Computed values

crystal	symmetry	system	functional	remark	result
Ni6BSn2	P-62m	-	PBE+SOC	-	near-Fermi-level density of states (DOS, window half-width ≈ 0.2 eV) 0.479 states/eV per atom
AgCu	P3m1	-2.25% biaxial strain in the (11-20) plane, other dimensions held	AM05	-	near-Fermi-level density of states (DOS, window half-width ≈ 0.2 eV) 0.283 states/eV per atom; Fermi velocity averaged over the Fermi surface 11.18 10⁵ m/s
Fe3Co2Ni	P4/mmm	-	PW91	doubtful: the average over energy may be far from the value at the Fermi level itself, and can even change the other way	near-Fermi-level density of states (DOS, window half-width ≈ 0.2 eV) 1.003 states/eV per atom; degree of spin polarisation around EF -73.45 %
RuSiS4	Cmmm	-	PBE	-	near-Fermi-level density of states (DOS, window half-width ≈ 0.2 eV) 0.437 states/eV per atom
Fe2Co2Pt	R3m	-	r2SCAN	-	near-Fermi-level density of states (DOS, window half-width ≈ 0.2 eV) 0.798 states/eV per atom; degree of spin polarisation around EF -62.73 %; maximum local spin moment 3.026 μB
MoReTe4	-	freestanding sheet	PBE	-	near-Fermi-level density of states (DOS, window half-width ≈ 0.2 eV) 0.362 states/eV per atom
NaZnSb	P4/nmm	-	PW91	-	near-Fermi-level density of states (DOS, window half-width ≈ 0.2 eV) 0.105 states/eV per atom
Ta2WS6	Cm	-1% biaxial strain in the (001) plane	PBE+D3(BJ)	-	near-Fermi-level density of states (DOS, window half-width ≈ 0.2 eV) 0.534 states/eV per atom; strain energy 3.292 meV/atom; ⟨σ∥⟩ (tension positive) -2.827 GPa
Pd3In4	I4/mmm	-	LDA	-	near-Fermi-level density of states (DOS, window half-width ≈ 0.2 eV) 0.255 states/eV per atom
ordered Zr0.5Ti0.5Si2	F222	at 2.5 GPa	SCAN	-	near-Fermi-level density of states (DOS, window half-width ≈ 0.2 eV) 0.335 states/eV per atom
In2Ga2As3Bi	P3m1	-	r2SCAN	-	near-Fermi-level density of states (DOS, window half-width ≈ 0.2 eV) 0.098 states/eV per atom
HfSi	Cmmm	on the lattice of TiSi	r2SCAN	-	near-Fermi-level density of states (DOS, window half-width ≈ 0.2 eV) 0.296 states/eV per atom; Fermi velocity averaged over the Fermi surface 7.309 10⁵ m/s
LaZn2	P6/mmm	+1.5% shear strain between [1-100] and [0001]	PBE+D3(BJ)	-	near-Fermi-level density of states (DOS, window half-width ≈ 0.2 eV) 0.828 states/eV per atom; Fermi velocity averaged over the Fermi surface 4.006 10⁵ m/s
ordered Nb0.8Ta0.2N	P-6m2	-1% uniaxial strain along [0001]	PBE	-	near-Fermi-level density of states (DOS, window half-width ≈ 0.2 eV) 0.106 states/eV per atom
AuSbAsCl	R3m	-	PBE	-	near-Fermi-level density of states (DOS, window half-width ≈ 0.2 eV) 0.713 states/eV per atom; Fermi velocity averaged over the Fermi surface 4.478 10⁵ m/s
WMo2	C2/m	+5.4% shear strain between [010] and [001]	PBEsol	-	near-Fermi-level density of states (DOS, window half-width ≈ 0.2 eV) 0.563 states/eV per atom; strain energy 21.41 meV/atom; shear stress 8.024 GPa